formula & symmetry & case & theory & remark & result \\
\hline
Ag$_{2}$Cu$_{3}$NiSn$_{2}$ & Pm & neutral missing Ni atom, 32-atom cell, from the pure elements & BEEF-vdW & doubtful: it includes the strain energy of another functional's geometry & formation enthalpy 0.43 eV \\
GaAl2PAs2 & Immm & (001) surface, 5.7 Å film & LDA & doubtful: it includes the strain energy of another functional's geometry & surface energy σ 1.04 J m⁻² \\
Y$_{2}$ZrP$_{3}$ & I4/mmm & (100) slab, 5.8 Å film & r²SCAN & - & near-Fermi-level density of states (DOS, window half-width ≈ 0.2 eV) 0.433 states/eV per atom \\
LaTa$_{2}$Ru$_{3}$ & P4/mmm & - & MS-PBEl & - & near-Fermi-level density of states (DOS, window half-width ≈ 0.4 eV) 0.578 states/eV per atom \\
In3GaAlSb5 & Imm2 & neutral Ga-on-Sb antisite (site 3 of 5), 30-atom cell & r²SCAN & - & average outward relaxation of the first-neighbor shell around the defect -0.163 Å; largest atomic shift in the host crystal 0.194 Å \\
HfNb6Mo2 & - & (001) film, about 9 Å thick (on the ordered crystal's own axes), with Ti for the outermost Nb & HSE06 & - & theoretical band gap 0.00 eV \\
trirutile WV$_{2}$O$_{6}$ & - & Pd atom occupying a vanadium lattice site, 1 in 8 & HSE06 & - & near-Fermi-level density of states (DOS, window half-width ≈ 0.4 eV) 0.027 states/eV per atom; spin polarisation in the vicinity of the Fermi level 96.88 %; cell spin magnetic moment 11 μB; largest local magnetic moment (spin contribution) 1.613 μB \\
Sc3C2 & P-3m1 & N substituting for C, 1 in 14 & AM05 & - & near-Fermi-level density of states (DOS, window half-width ≈ 0.4 eV) 0.467 states/eV per atom \\